With LAK, we obtain for CaZn5 (No. 191) (remark: not checked against measurements) an areal ballistic conductance for transport normal to the (0001) plane of 0.552 ×10¹⁵ S/m², an areal ballistic conductance for transport normal to the (10-10) plane of 0.557 ×10¹⁵ S/m², an areal ballistic conductance for transport normal to the (11-20) plane of 0.586 ×10¹⁵ S/m², an areal ballistic conductance for transport normal to the (10-11) plane of 0.645 ×10¹⁵ S/m² and a direction-averaged specific Sharvin conductance of 0.617 ×10¹⁵ S/m².

With r2SCAN + spin-orbit coupling, we obtain for Cu3Au-type HfIr3 (remark: not checked against measurements) an areal ballistic conductance for transport normal to the (001) plane of 0.845 ×10¹⁵ S/m², an areal ballistic conductance for transport normal to the (110) plane of 0.824 ×10¹⁵ S/m², an areal ballistic conductance for transport normal to the (111) plane of 0.827 ×10¹⁵ S/m² and a direction-averaged specific Sharvin conductance of 0.834 ×10¹⁵ S/m².

Calculations on LiCa2Si3 (Pnnm) (r2SCAN structure, axes c < a < b) with HSE06 yield an areal ballistic conductance for transport normal to the (111) plane of 0.264 ×10¹⁵ S/m².

With PBEsol, we obtain for ScNiSi3 (No. 65) (geometry optimized at the r²SCAN level, axis convention c < a < b) an areal ballistic conductance for transport normal to the (001) plane of 0.460 ×10¹⁵ S/m², an areal ballistic conductance for transport normal to the (100) plane of 0.483 ×10¹⁵ S/m², an areal ballistic conductance for transport normal to the (010) plane of 0.235 ×10¹⁵ S/m², an areal ballistic conductance for transport normal to the (110) plane of 0.476 ×10¹⁵ S/m², an areal ballistic conductance for transport normal to the (101) plane of 0.445 ×10¹⁵ S/m² and an areal ballistic conductance for transport normal to the (011) plane of 0.454 ×10¹⁵ S/m².

With r2SCAN, we obtain for B2 MgAg (Pm-3m) (r2SCAN structure) an areal ballistic conductance for transport normal to the (001) plane of 0.791 ×10¹⁵ S/m², an areal ballistic conductance for transport normal to the (110) plane of 0.798 ×10¹⁵ S/m² and an areal ballistic conductance for transport normal to the (111) plane of 0.849 ×10¹⁵ S/m².

With HSE06, we obtain for Ca3Hg2 (No. 127) (relaxed using the r2SCAN functional) an areal ballistic conductance for transport normal to the (001) plane of 0.461 ×10¹⁵ S/m², an areal ballistic conductance for transport normal to the (100) plane of 0.438 ×10¹⁵ S/m², an areal ballistic conductance for transport normal to the (110) plane of 0.451 ×10¹⁵ S/m², an areal ballistic conductance for transport normal to the (101) plane of 0.489 ×10¹⁵ S/m² and an areal ballistic conductance for transport normal to the (111) plane of 0.498 ×10¹⁵ S/m².

With HSE06, we obtain for MAX-phase niobium gallium carbide (relaxed using the r2SCAN functional) an areal ballistic conductance for transport normal to the (0001) plane of 0.342 ×10¹⁵ S/m², an areal ballistic conductance for transport normal to the (10-10) plane of 0.629 ×10¹⁵ S/m², an areal ballistic conductance for transport normal to the (11-20) plane of 0.627 ×10¹⁵ S/m² and an areal ballistic conductance for transport normal to the (10-11) plane of 0.624 ×10¹⁵ S/m².

Calculations on cubic Laves phase Al2La (Fd-3m) (r2SCAN structure) with r2SCAN yield an areal ballistic conductance for transport normal to the (001) plane of 0.455 ×10¹⁵ S/m², an areal ballistic conductance for transport normal to the (110) plane of 0.449 ×10¹⁵ S/m² and an areal ballistic conductance for transport normal to the (111) plane of 0.455 ×10¹⁵ S/m².

Calculations on koutekite (Cu5As2) (geometry optimized at the r²SCAN level, axis convention c < a < b) with r2SCAN yield an areal ballistic conductance for transport normal to the (001) plane of 0.528 ×10¹⁵ S/m², an areal ballistic conductance for transport normal to the (100) plane of 0.558 ×10¹⁵ S/m², an areal ballistic conductance for transport normal to the (010) plane of 0.545 ×10¹⁵ S/m², an areal ballistic conductance for transport normal to the (110) plane of 0.555 ×10¹⁵ S/m², an areal ballistic conductance for transport normal to the (101) plane of 0.546 ×10¹⁵ S/m² and an areal ballistic conductance for transport normal to the (011) plane of 0.523 ×10¹⁵ S/m².

Calculations on Li2Pd3B (No. 212) (relaxed using the r2SCAN functional) with r2SCAN + spin-orbit coupling yield an areal ballistic conductance for transport normal to the (001) plane of 0.321 ×10¹⁵ S/m², an areal ballistic conductance for transport normal to the (110) plane of 0.319 ×10¹⁵ S/m² and an areal ballistic conductance for transport normal to the (111) plane of 0.321 ×10¹⁵ S/m².

Calculations on Rb2Zn5Sb4 (No. 63) (r²SCAN geometry, b < a < c setting) with LAK (remark: without dispersion, so weakly bound layers or chains may lie too far apart; its Fermi surface is small, so slight doping could change this greatly; it has a gap, or nearly one, in some functional, so may be no metal) yield an areal ballistic conductance for transport normal to the (001) plane of 0.00459 ×10¹⁵ S/m², an areal ballistic conductance for transport normal to the (100) plane of 0.00656 ×10¹⁵ S/m², an areal ballistic conductance for transport normal to the (010) plane of 0.00406 ×10¹⁵ S/m², an areal ballistic conductance for transport normal to the (110) plane of 0.00500 ×10¹⁵ S/m², an areal ballistic conductance for transport normal to the (101) plane of 0.00602 ×10¹⁵ S/m² and an areal ballistic conductance for transport normal to the (011) plane of 0.00426 ×10¹⁵ S/m².

With r2SCAN + spin-orbit coupling, we obtain for K2SrIn7 (No. 63) (crystal structure from r²SCAN, cell edges a, b, c in order of increasing length) an areal ballistic conductance for transport normal to the (001) plane of 0.129 ×10¹⁵ S/m², an areal ballistic conductance for transport normal to the (100) plane of 0.189 ×10¹⁵ S/m², an areal ballistic conductance for transport normal to the (010) plane of 0.155 ×10¹⁵ S/m², an areal ballistic conductance for transport normal to the (110) plane of 0.184 ×10¹⁵ S/m², an areal ballistic conductance for transport normal to the (101) plane of 0.189 ×10¹⁵ S/m² and an areal ballistic conductance for transport normal to the (011) plane of 0.159 ×10¹⁵ S/m².